monolayer MoS2, after replacing 0.7 S per nm² by O, reaction S(surface) + H2O(g) → O(surface) + H2S(g), 1.40 nm² cell / r2SCAN+rVV10 (remark: not checked against measurements) / mean reaction energy (from zero up to this coverage): 1.10 eV
F-adsorbed Mo(100) (θ = 7.6 F/nm², initially adsorbate-free surface), reaction 1/2 F2(g) → F(surface), in-plane supercell area: 0.79 nm2 / r2SCAN+rVV10 (remark: this method missed its lab check; r2SCAN+rVV10's magnetism here may be an artefact) / mean reaction energy (from zero up to this coverage): -4.60 eV / mean reaction energy (from 5.1 per nm² up to this coverage): -4.63 eV
amorphous In2O3, O atom (bonded to 4 In at 2.10 to 2.21 Å) (the lower in coupling of 2 such), pristine structure from quench run 4 / r2SCAN with semicore states (remark: such values missed their lab check; a learned potential made the glass) / quadrupole coupling C_Q of ¹⁷O: -1.93 MHz
CH2CHCH adsorbate on Ru(0001) / rev-vdW-DF2 / shortest bond from adsorbate C to surface Ru: 2.05 Å / shortest bond from adsorbate H to surface Ru: 1.95 Å / longest C-H bond length within the adsorbate: 1.15 Å / longest C-C bond length within the adsorbate: 1.45 Å
oxygen vacancy (V_O) in low-density amorphous InGaZnO4 (ρ = 4.75 g/cm³), model 6 (168 atoms/cell) / DD-PBE0 (remark: a learned potential made the glass; not checked against measurements) / long-range migration barrier from the deepest site (charge +2): 1.97 eV
ferroelectric orthorhombic (Pca2_1) HfO2 with 3.12% uncompensated oxygen vacancies (per O site), Hf32O62 cell at zero stress, coherent polarization reversal via the tetragonal structure / r2SCAN+rVV10 (remark: this method missed its lab check; real films switch at far lower fields) / intrinsic coercive field from the path's steepest slope (forward): 19.0 MV/cm / intrinsic coercive field from the path's steepest slope (backward): 19.0 MV/cm
single gas-phase pair of neutral Mg and Ar atoms, different orbitals for different spins, lowest state found / scalar-relativistic MP2 (remark: unlike r2SCAN's) / net number of unpaired spins (0.4 Å apart): 2 / net number of unpaired spins (0.6 Å apart): 0.00
gaseous SbOF, name: fluorooxoantimony / binary-encounter-Bethe (BEB) theory on Hartree-Fock orbitals with an ωB97M-V threshold (remark: not checked against measurements) / peak total electron-impact ionization cross section: 6.11 Å² / electron energy at the peak of the ionization cross section: 86 eV